DFT results

| Formula | Symmetry | System | Method | DOS within ~0.2 eV of E_F [states/eV per atom] |
|---|---|---|---|---|
| Ti3V2CN4 | No. 160 | at 9 GPa | RPBE | 0.474 |
| Co2PdSi6 | No. 71 | - | RPBE | 0.279 |